First-principles data

According to HSE06 hybrid DFT, rhombohedral Cd6SeTe5 (space group R3) has a calculated widest band gap in the vicinity of the Fermi level of 1.440 eV and a calculated energy separation between the highest filled and lowest empty states of 1.440 eV.